We ran GGA-PBEsol on the (110) surface of rock-salt TiN (space group Fm-3m) (17.8 Å film) and found that its mean distance to the nearest neighbour is 2.061 Å, its distance between the film's outermost nuclei is 16.29 Å and its shortest distance between two atoms is 1.969 Å. We ran GGA-PBE on the (100) surface of rutile GeO2 (space group P42/mnm) (20.1 Å film) and found that its mean distance to the nearest neighbour is 1.886 Å, its distance between the film's outermost nuclei is 19.90 Å and its shortest distance between two atoms is 1.836 Å. We ran r2SCAN+D3(BJ) on a sheet of TiS₃ (titanium trisulfide) (space group P2₁/m, #11) (layer count 1) and found that its mean distance to the nearest neighbour is 2.242 Å, its height between the outermost atoms is 5.662 Å, its lattice constant a is 3.399 Å and its lattice constant b is 4.994 Å. When the (100) surface plane of PtNiSi₂ (space group Pmn2₁, #31) (d_slab = 5.2 Å) is calculated with GGA-PBEsol, the mean distance to the nearest neighbour is 2.288 Å, the distance between the film's outermost nuclei is 3.388 Å and the shortest distance between two atoms is 2.230 Å.